{"compound": "CrMnP2", "space_group": "No. 164", "method": "PBEsol", "net spin moment [μ_B/atom]": 0.33}